Simulation summary

Compound; Case; Functional; Remark; Result
anatase polymorph of TiO2; pseudomorphic (100) layer, biaxial strain ε_∥ = -2%, Imma; GGA-PBEsol; not checked against measurements; "ΔE_strain relative to the unstrained structure 27.2 meV per formula unit; mean of the two in-plane principal stresses (tension taken as positive) -6.8 GPa"
rutile-structured TiO2; epitaxial (001) film fully strained on RuO2, P42/mnm phase; r2SCAN+rVV10; not checked against measurements; "ΔE_strain relative to the unstrained structure 52.5 meV per formula unit; mean of the two in-plane principal stresses (tension taken as positive) -11.0 GPa; misfit strain u_m (biaxial, u_m > 0 for tension) -2.57 %"